Compound & System & Method & Remark & Result \\
\hline
α-cristobalite SiO2(101) with 4.9 single silanols per nm² & reaction O-H* + AlHMe2 → O-AlMe2* + H2 (first ligand exchange), 1.63 nm² cell & HSE06-D3(BJ)//r2SCAN+rVV10 & - & calculated gap between the highest occupied and lowest unoccupied levels of the unreacted thin slab (surface states included) 7.75 eV; vacuum-referenced highest occupied level of the unreacted slab -9.19 eV; energy of the slab's lowest unoccupied state relative to the vacuum level before reaction -1.44 eV; calculated band gap Eg of the thin slab with surface states at the transition-state geometry 6.18 eV; calculated thin-slab band gap including surface states after the reaction and removal of any gaseous product 5.61 eV; vacuum-referenced highest occupied level of the reacted slab once any volatile product has desorbed -7.12 eV \\
F/Si(100)-(2×1) with F-Si-Si-F dimers & etch step (*Si)2(*SiF)SiF + HF(g) → (*Si)2SiF2 + *SiHF (HF breaking the Si-Si dimer bond; doped with P; P in place of a subsurface Si, two bonds from the site), simulation cell of 1.18 nm² & r2SCAN+rVV10 & a state is metallic, and so sensitive to the k-mesh; its k-points omit Γ, so the gap may be too wide & calculated gap between the highest occupied and lowest unoccupied levels of the thin slab before reaction, including surface states 0.00 eV; calculated energy gap Eg of the thin slab with its surface states at the transition state 0.00 eV \\
β-Si3N4(0001) with 6.0 OH and 6.0 NH per nm² & etch step (*N)2(*NH)SiF + H2O(g) → (*N)(*NH)SiF(OH) + *NH (H2O breaking the Si-N back bond (to *N)), 1.50 nm² cell & HSE06-D3(BJ)//r2SCAN+rVV10 & one edge is a state of the slab's back; the surface is metastable, as it has a lower form & calculated gap between the highest occupied and lowest unoccupied levels of the thin slab before reaction, including surface states 4.99 eV; vacuum-aligned HOMO level of the starting slab -7.22 eV; slab LUMO energy vs. vacuum before the reaction step -2.22 eV; calculated Eg of the thin slab with adsorbed products, surface states included 5.02 eV \\